Relaxed structures from a DFT study of the P vacancy at the In core of the 90° Shockley partial in InP (F-43m)

They can include metastable forms and reference structures, such as a clean host or a free molecule. Learned potentials proposed many of the starting structures, and made any amorphous part.

The defect in the dipole's cell (In288P287, net moment 1 μB), relaxed in r2SCAN:
575
Lattice="20.4103 -20.5032 0.021 22.9027 20.5032 -0.0398 0 0 16.707" pbc="T T T"
P 11.418 -10.66 0.026
P 18.674 -10.672 0.01
In 13.834 -9.759 0.021
In 21.091 -9.823 0.005
P 21.135 -7.262 0.01
P 28.303 -7.274 0.006
P 13.865 -7.176 0.027
In 8.947 -6.369 0.019
In 16.315 -6.367 0.025
In 23.545 -6.402 0.006
In 30.7 -6.433 0.026
P 30.78 -3.866 0.013
P 37.692 -3.926 0.001
P 8.848 -3.814 0.01
P 16.449 -3.806 0.047
P 23.69 -3.841 0.004
In 18.903 -2.97 0.023
In 26.097 -2.966 -0.004
P 3.545 -0.439 0.05
In 21.703 0.439 0.014
P 36.882 2.939 -0.006
P 22.058 2.985 0.002
P 15.019 3.142 -0.012
In 17.399 3.922 0.004
In 24.478 3.86 -0.004
P 24.596 6.416 -0.001
P 31.886 6.362 0.041
P 17.446 6.46 0.008
In 19.838 7.289 0.001
In 27.017 7.263 0.004
In 34.31 7.258 -0.004
P 12.648 9.797 -0.013
P 19.841 9.839 0.007
P 27.052 9.824 -0.003
In 15.042 10.63 0.035
In 22.237 10.696 -0.007
In 29.471 10.682 0.01
P 29.437 13.245 -0.015
P 22.179 13.253 -0.014
In 17.39 14.029 -0.001
In 24.584 14.105 -0.022
In 19.638 17.497 -0.032
P 19.271 -0.428 0.067
In 31.868 3.782 0.115
P 15.004 13.179 0.091
In 14.725 0.617 0.163
In 33.182 -3.086 0.291
In 12.073 0.845 0.817
P 33.933 -0.614 0.902
P 36.007 -0.626 1.742
P 30.048 -0.5 2.01
In 25.374 0.442 1.997
In 40.856 0.451 2.037
P 11.432 3.014 1.999
In 6.79 3.864 2.045
In 9.071 7.265 2.039
In 23.224 17.513 2.047
P 22.852 20.061 2.042
P 17.63 -17.503 2.088
In 20.043 -16.647 2.091
P 19.916 -14.092 2.093
P 27.094 -14.087 2.072
In 15.031 -13.257 2.099
In 22.324 -13.242 2.09
P 15.034 -10.676 2.099
P 22.287 -10.685 2.091
P 29.452 -10.694 2.082
In 31.858 -9.9 2.09
In 10.218 -9.755 2.118
In 17.462 -9.815 2.1
In 24.687 -9.827 2.091
P 31.842 -7.361 2.096
P 24.72 -7.271 2.091
P 10.226 -7.168 2.108
P 17.512 -7.248 2.111
In 19.94 -6.402 2.1
In 27.12 -6.429 2.089
In 12.64 -6.198 2.09
P 27.225 -3.869 2.081
P 5.197 -3.828 2.094
P 20.09 -3.842 2.108
P 12.669 -3.575 2.067
In 36.513 -3.139 2.105
In 22.515 -2.972 2.089
In 29.62 -3.042 2.098
In 7.615 -2.936 2.126
In 15.22 -2.875 2.107
P 22.929 -0.431 2.068
In 4.806 0.422 2.121
P 4.414 2.97 2.065
P 18.482 2.982 2.103
P 25.705 2.988 2.068
In 35.548 3.724 2.081
In 20.882 3.845 2.095
In 28.16 3.822 2.076
In 13.796 3.948 2.072
P 35.509 6.322 2.071
P 20.997 6.405 2.092
P 28.243 6.39 2.085
P 13.839 6.482 2.079
In 30.677 7.241 2.133
In 16.245 7.267 2.1
In 23.398 7.274 2.089
P 16.244 9.813 2.119
P 23.43 9.834 2.085
P 30.707 9.821 2.099
In 18.635 10.665 2.098
In 25.841 10.691 2.083
P 18.583 13.218 2.097
P 25.801 13.253 2.07
In 20.97 14.088 2.078
In 28.217 14.116 2.075
P 20.836 16.645 2.058
In 34.223 -6.539 2.226
P 7.266 -0.389 2.215
In 18.109 0.434 2.186
P 15.662 -0.359 2.314
P 33.035 2.885 2.253
P 34.164 -3.999 2.413
In 32.351 0.417 2.653
In 28.825 0.426 4.042
In 37.088 0.43 3.993
P 26.439 -0.443 4.134
P 39.569 -0.434 4.054
In 1.156 0.434 4.146
P 7.936 3.025 4.135
P 14.919 3.019 4.147
P 36.853 2.973 4.15
In 39.294 3.844 4.129
P 10.278 6.449 4.118
P 24.435 16.649 4.14
In 19.638 17.529 4.135
P 21.241 -17.518 4.176
In 23.645 -16.665 4.175
P 16.277 -14.099 4.18
P 23.513 -14.11 4.176
In 25.91 -13.26 4.171
In 18.699 -13.243 4.179
P 11.42 -10.676 4.198
P 18.676 -10.683 4.182
P 25.857 -10.707 4.176
In 28.254 -9.881 4.173
In 13.829 -9.752 4.174
In 21.09 -9.83 4.179
P 21.137 -7.272 4.182
P 28.248 -7.338 4.179
P 13.854 -7.165 4.161
In 30.659 -6.595 4.192
In 23.543 -6.406 4.177
In 8.99 -6.288 4.198
In 16.305 -6.348 4.192
P 30.639 -4.071 4.171
P 37.702 -3.9 4.207
P 16.415 -3.787 4.203
P 23.683 -3.85 4.174
P 8.96 -3.711 4.196
In 3.938 -2.995 4.182
In 18.883 -2.969 4.19
In 26.088 -2.991 4.167
In 11.431 -2.7 4.235
P 3.563 -0.45 4.164
P 19.322 -0.435 4.239
In 21.757 0.433 4.177
P 29.356 2.945 4.187
P 22.077 2.982 4.173
In 24.496 3.849 4.16
In 10.299 3.904 4.16
In 17.308 3.85 4.185
P 17.409 6.407 4.189
P 24.609 6.411 4.169
P 31.88 6.352 4.246
In 34.31 7.241 4.166
In 12.662 7.295 4.172
In 19.804 7.257 4.179
In 27.027 7.269 4.17
P 12.64 9.833 4.177
P 19.828 9.812 4.182
P 27.065 9.835 4.167
In 15.05 10.618 4.216
In 22.223 10.68 4.174
In 29.485 10.709 4.178
P 22.173 13.237 4.166
P 29.474 13.281 4.161
In 17.392 14.047 4.192
In 24.575 14.094 4.159
In 8.62 0.52 4.27
In 31.85 3.773 4.335
P 15.025 13.157 4.269
In 14.221 0.522 4.359
In 32.924 -3.124 4.493
P 32.249 -0.635 5.131
In 11.357 0.285 5.296
P 30.171 -0.633 5.953
P 36.122 -0.5 6.137
In 40.828 0.437 6.144
P 11.467 2.881 6.149
In 29.58 -3.128 6.243
P 7.14 -0.42 6.195
In 4.741 0.425 6.241
In 25.345 0.456 6.248
P 4.413 2.977 6.24
In 6.797 3.857 6.234
In 13.787 3.894 6.229
In 28.126 3.851 6.249
In 9.083 7.259 6.217
P 25.797 13.241 6.246
In 28.212 14.102 6.246
P 20.834 16.657 6.227
In 23.224 17.525 6.226
P 22.86 20.076 6.183
P 17.608 -17.513 6.26
In 20.03 -16.66 6.261
P 19.905 -14.102 6.269
P 27.101 -14.091 6.26
In 22.316 -13.253 6.265
In 15.072 -13.214 6.269
P 22.278 -10.694 6.27
P 29.455 -10.695 6.261
P 15.049 -10.648 6.258
In 31.853 -9.878 6.293
In 10.216 -9.769 6.287
In 17.476 -9.807 6.267
In 24.678 -9.835 6.261
P 24.705 -7.28 6.268
P 31.842 -7.338 6.304
P 10.227 -7.187 6.28
P 17.524 -7.247 6.263
In 27.108 -6.457 6.27
In 19.949 -6.401 6.268
In 12.665 -6.286 6.271
P 27.188 -3.901 6.267
P 5.187 -3.846 6.269
P 20.099 -3.846 6.265
P 12.73 -3.712 6.273
In 22.521 -2.977 6.263
In 36.504 -3.047 6.279
In 7.598 -2.942 6.261
In 15.224 -2.887 6.312
P 22.935 -0.438 6.26
In 18.065 0.432 6.3
P 18.48 2.976 6.266
P 25.686 2.999 6.258
In 20.883 3.838 6.258
In 35.64 3.847 6.28
P 13.832 6.442 6.252
P 20.998 6.4 6.264
P 28.231 6.41 6.266
P 35.558 6.407 6.256
In 16.232 7.253 6.28
In 23.401 7.265 6.257
In 30.663 7.263 6.311
P 16.241 9.803 6.303
P 23.431 9.826 6.26
P 30.699 9.834 6.273
In 18.634 10.653 6.271
In 25.842 10.681 6.256
P 18.592 13.205 6.27
In 20.972 14.097 6.251
In 34.233 -6.529 6.372
P 15.601 -0.347 6.378
P 33.22 2.941 6.434
P 34.188 -3.984 6.49
In 33.842 0.466 6.824
P 10.712 -0.425 7.856
In 29.122 0.434 8.196
In 37.361 0.406 8.169
In 10.331 3.838 8.228
P 21.236 -17.519 8.348
In 23.637 -16.664 8.344
P 23.52 -14.103 8.35
In 25.907 -13.215 8.33
P 25.876 -10.663 8.347
In 28.281 -9.832 8.347
P 13.89 -7.229 8.335
P 16.475 -3.83 8.349
In 26.097 -2.964 8.348
In 11.289 -2.89 8.27
P 19.341 -0.443 8.337
P 26.635 -0.435 8.262
P 39.749 -0.45 8.275
In 1.153 0.43 8.327
In 8.32 0.395 8.285
In 21.749 0.44 8.33
P 36.881 2.939 8.347
P 7.958 2.963 8.307
P 22.071 2.988 8.349
P 29.391 2.974 8.315
P 15.001 3.12 8.327
In 24.487 3.863 8.345
In 39.296 3.858 8.322
P 10.271 6.4 8.288
In 12.652 7.259 8.338
In 34.308 7.252 8.35
P 12.646 9.799 8.347
In 22.237 10.697 8.348
P 29.443 13.249 8.34
P 22.183 13.255 8.341
In 24.588 14.109 8.335
P 24.453 16.666 8.316
In 19.638 17.497 8.323
P 16.28 -14.086 8.362
In 18.702 -13.234 8.36
P 11.418 -10.67 8.38
P 18.673 -10.673 8.361
In 13.843 -9.797 8.359
In 21.089 -9.822 8.358
P 21.134 -7.262 8.362
P 28.302 -7.274 8.359
In 8.956 -6.362 8.37
In 16.326 -6.385 8.356
In 23.543 -6.401 8.358
In 30.699 -6.433 8.381
P 30.778 -3.865 8.368
P 37.692 -3.926 8.356
P 8.865 -3.809 8.361
P 23.69 -3.839 8.355
In 3.962 -2.977 8.361
In 18.919 -2.978 8.358
P 3.593 -0.431 8.354
In 17.374 3.908 8.354
P 24.6 6.419 8.352
P 31.884 6.358 8.396
P 17.446 6.451 8.365
In 19.836 7.287 8.354
In 27.02 7.266 8.356
P 19.842 9.838 8.361
P 27.054 9.827 8.35
In 15.041 10.63 8.391
In 29.473 10.686 8.362
P 15.004 13.179 8.446
In 17.39 14.029 8.354
In 31.867 3.78 8.47
In 33.181 -3.086 8.646
In 14.599 0.596 8.552
P 33.93 -0.614 9.258
In 12.096 0.575 9.75
P 36.004 -0.625 10.097
P 12.754 -3.726 10.3
In 25.383 0.443 10.348
P 17.632 -17.501 10.439
In 20.046 -16.645 10.438
P 19.916 -14.09 10.445
P 27.09 -14.066 10.408
In 22.325 -13.241 10.437
P 22.284 -10.683 10.444
P 29.453 -10.7 10.428
In 31.855 -9.897 10.447
In 24.685 -9.826 10.439
P 24.716 -7.269 10.445
In 27.116 -6.427 10.442
In 12.674 -6.3 10.392
P 27.221 -3.866 10.437
In 22.518 -2.969 10.441
In 15.275 -2.929 10.422
P 30.041 -0.498 10.367
P 22.942 -0.428 10.412
In 4.824 0.428 10.433
In 40.864 0.454 10.381
P 4.407 2.972 10.409
P 11.432 3.008 10.352
P 18.509 2.986 10.441
P 25.709 2.991 10.421
In 35.547 3.722 10.435
In 28.163 3.824 10.43
In 6.771 3.892 10.357
In 13.786 3.933 10.394
In 20.9 3.856 10.442
P 35.51 6.318 10.425
P 21.008 6.413 10.444
P 28.244 6.391 10.438
P 13.841 6.471 10.438
In 9.079 7.255 10.367
In 23.407 7.282 10.442
P 23.438 9.842 10.439
In 25.849 10.701 10.437
P 25.814 13.263 10.426
In 20.97 14.089 10.432
In 28.231 14.13 10.43
P 20.837 16.646 10.412
In 23.224 17.516 10.401
P 22.863 20.065 10.369
In 15.033 -13.263 10.456
P 15.036 -10.684 10.455
In 10.215 -9.762 10.472
In 17.462 -9.819 10.453
P 31.841 -7.359 10.452
P 17.512 -7.252 10.458
P 10.232 -7.178 10.458
In 19.939 -6.402 10.452
P 5.229 -3.812 10.456
P 20.093 -3.841 10.457
In 36.511 -3.138 10.458
In 29.616 -3.04 10.452
In 7.659 -2.919 10.478
P 7.289 -0.373 10.497
P 15.924 -0.446 10.49
In 18.29 0.428 10.47
In 30.677 7.24 10.488
In 16.244 7.264 10.45
P 16.244 9.81 10.474
P 30.706 9.821 10.451
In 18.635 10.664 10.451
P 18.584 13.218 10.451
In 34.222 -6.538 10.58
P 33.034 2.883 10.608
P 34.163 -3.999 10.767
In 32.346 0.416 11.007
P 12.33 -0.436 12.156
In 37.093 0.431 12.345
P 39.576 -0.431 12.401
In 28.817 0.427 12.401
P 21.234 -17.518 12.526
In 23.636 -16.662 12.52
P 16.278 -14.095 12.541
P 23.511 -14.108 12.526
In 25.905 -13.254 12.514
In 18.701 -13.239 12.534
P 18.673 -10.677 12.541
P 25.855 -10.703 12.526
In 28.253 -9.882 12.517
In 13.834 -9.764 12.535
In 21.089 -9.827 12.535
P 21.131 -7.266 12.541
P 28.247 -7.338 12.53
P 13.858 -7.181 12.52
In 30.657 -6.592 12.545
In 16.309 -6.365 12.547
In 23.539 -6.405 12.534
In 9.031 -6.238 12.547
P 30.637 -4.069 12.524
P 23.676 -3.846 12.533
P 9.066 -3.632 12.547
In 3.942 -2.989 12.531
In 18.897 -2.967 12.543
In 26.083 -2.988 12.524
In 11.645 -2.893 12.455
P 3.555 -0.444 12.477
P 26.428 -0.439 12.497
In 1.148 0.434 12.48
In 14.71 0.413 12.54
In 21.804 0.437 12.538
P 29.354 2.946 12.543
P 14.926 2.979 12.474
P 22.091 2.989 12.524
P 36.856 2.975 12.503
P 7.876 3.117 12.481
In 17.317 3.834 12.52
In 39.297 3.847 12.484
In 10.278 3.923 12.45
In 24.507 3.857 12.514
P 17.41 6.393 12.537
P 24.619 6.42 12.523
P 10.264 6.467 12.469
In 34.311 7.239 12.52
In 12.657 7.288 12.522
In 19.805 7.252 12.53
In 27.037 7.282 12.523
P 12.641 9.827 12.531
P 19.828 9.808 12.534
P 27.081 9.851 12.52
In 22.224 10.679 12.527
In 29.503 10.734 12.53
P 22.174 13.237 12.519
P 29.509 13.315 12.513
In 17.392 14.047 12.544
In 24.577 14.096 12.511
P 24.439 16.652 12.493
In 19.636 17.531 12.486
P 11.421 -10.679 12.552
P 37.702 -3.9 12.559
P 16.431 -3.803 12.555
P 19.381 -0.438 12.593
P 31.88 6.352 12.6
In 15.049 10.617 12.568
P 15.024 13.156 12.622
In 8.313 0.595 12.658
In 31.849 3.773 12.69
In 32.923 -3.123 12.846
P 32.248 -0.634 13.486
In 10.801 0.58 13.88
P 30.169 -0.633 14.308
P 36.125 -0.498 14.489
In 40.83 0.437 14.495
P 11.435 3.007 14.534
P 22.864 20.078 14.531
P 17.608 -17.514 14.615
In 20.029 -16.659 14.616
P 19.907 -14.101 14.623
P 27.082 -14.065 14.621
In 22.318 -13.253 14.619
In 15.072 -13.205 14.63
P 22.279 -10.694 14.624
P 29.451 -10.684 14.613
P 15.045 -10.634 14.631
In 31.853 -9.876 14.643
In 10.217 -9.764 14.637
In 17.475 -9.799 14.63
In 24.68 -9.838 14.616
P 24.705 -7.282 14.622
P 10.23 -7.179 14.635
P 17.515 -7.236 14.636
In 27.108 -6.459 14.622
In 19.943 -6.395 14.631
In 12.67 -6.297 14.633
P 27.187 -3.903 14.621
P 5.201 -3.846 14.612
P 20.088 -3.837 14.635
P 12.741 -3.712 14.646
In 29.579 -3.127 14.598
In 22.515 -2.973 14.625
In 36.505 -3.047 14.631
In 7.615 -2.926 14.608
P 6.972 -0.438 14.599
In 4.608 0.421 14.617
In 25.335 0.457 14.619
P 4.379 2.98 14.6
P 18.488 2.983 14.615
P 25.684 3.001 14.617
In 20.894 3.843 14.608
In 35.643 3.849 14.634
In 6.748 3.891 14.595
In 13.821 3.857 14.572
In 28.125 3.853 14.604
P 13.836 6.413 14.594
P 21.002 6.404 14.616
P 28.232 6.413 14.62
P 35.56 6.409 14.611
In 16.231 7.248 14.625
In 9.066 7.273 14.562
In 23.405 7.268 14.609
P 23.434 9.828 14.612
P 30.701 9.84 14.626
In 18.633 10.65 14.622
In 25.845 10.683 14.608
P 18.591 13.202 14.622
P 25.801 13.243 14.597
In 20.97 14.096 14.603
In 28.216 14.105 14.593
P 20.831 16.656 14.578
In 23.219 17.525 14.575
P 31.842 -7.336 14.656
In 34.234 -6.528 14.725
In 15.249 -2.929 14.669
P 15.701 -0.394 14.738
P 22.919 -0.432 14.651
In 18.152 0.435 14.659
In 30.664 7.267 14.664
P 16.24 9.797 14.654
P 34.188 -3.983 14.842
P 33.222 2.943 14.787
In 33.845 0.467 15.176
P 10.462 -0.511 16.223
In 37.365 0.406 16.523
P 26.635 -0.437 16.622
P 39.753 -0.449 16.629
In 29.122 0.435 16.551
In 10.282 3.918 16.616
P 10.258 6.454 16.65
P 21.227 -17.521 16.708
In 23.627 -16.662 16.714
P 16.282 -14.086 16.717
P 23.516 -14.102 16.71
In 18.704 -13.233 16.715
In 25.903 -13.216 16.706
P 25.876 -10.665 16.708
In 28.279 -9.831 16.704
In 3.953 -2.981 16.702
In 11.279 -2.926 16.652
In 1.118 0.427 16.701
In 8.123 0.413 16.685
P 7.933 2.985 16.657
P 29.391 2.975 16.669
In 39.297 3.858 16.677
In 12.662 7.256 16.678
P 24.446 16.661 16.663
